{"formula": "TaC", "sg": "P3m1", "xc": "r2SCAN meta-GGA", "electronic density of states near the Fermi level (within about 0.2 eV) [states/eV per atom]": 0.695}
{"formula": "tetragonal TiCuRbN2", "sg": "P-4m2, No. 115", "xc": "PET-OMat-S+D3(BJ) (machine-learned potential)", "E_f [eV per atom]": -0.6}
{"formula": "orthorhombic GeS", "sg": "Pnma", "case": "+3% biaxial strain in the (100) plane, other dimensions held", "xc": "PBE0@PBE", "computed electronic band gap [eV]": 2.6, "observed": "unstrained GeS (Pnma): band gap 1.65 eV"}
{"formula": "monoclinic PtTiZr2Si4", "sg": "Pm, No. 6", "case": "+1% (001) biaxial strain", "xc": "r2SCAN meta-GGA", "atomic volume [Å³ per atom]": 17}
{"formula": "SrFe2ZrO6", "sg": "P4/mmm", "xc": "r2SCAN meta-GGA", "electronic density of states near the Fermi level (within about 0.2 eV) [states/eV per atom]": 0.354, "near-E_F spin polarization [%]": -48.82, "largest single-site spin moment (m_max) [μ_B]": 2.402}
{"formula": "Sb2Te3 (diantimony tritelluride)", "case": "two-dimensional crystal, +6% in-plane biaxial strain", "xc": "PBE+D3", "ionization potential [eV]": 5.3}
{"formula": "monoclinic ordered Ge1.5Si1.5N4", "sg": "Cc, No. 9", "xc": "PET-OMAD-S (machine-learned potential)", "atomic volume [Å³ per atom]": 11}
{"formula": "B11 TiAg", "sg": "P4/nmm", "case": "+1.5% biaxial strain in the (001) plane", "xc": "PET-OMAD-S (machine-learned potential)", "E(ε) − E(0) [meV/atom]": 2.690, "average in-plane stress (σ_xx + σ_yy)/2 (tensile > 0) [GPa]": 1.527}
{"formula": "tetragonal SnTiPb2O6", "sg": "P4mm, No. 99", "case": "uniaxial strain ∥ [001]: -2.4%", "xc": "DFT (PBE)", "computed lowest direct band-gap energy E_dir [eV]": 2.297}
{"formula": "tetragonal TaHfSr2O6", "sg": "I4/m, No. 87", "xc": "DFT (PBEsol)", "E_f [eV per atom]": -3.2}
{"formula": "monoclinic Ni2PdPtGe4", "sg": "Pm, No. 6", "case": "+1.5% (001) biaxial strain", "xc": "DFT (PBEsol)", "electronic density of states near the Fermi level (within about 0.2 eV) [states/eV per atom]": 0.291, "E(ε) − E(0) [meV/atom]": 3.965, "average in-plane stress (σ_xx + σ_yy)/2 (tensile > 0) [GPa]": 2.916}
{"formula": "orthorhombic AuTi", "sg": "Pmma, No. 51", "case": "external pressure of 9 GPa", "xc": "DFT (PBE)", "net spin moment [μ_B/atom]": 0.2}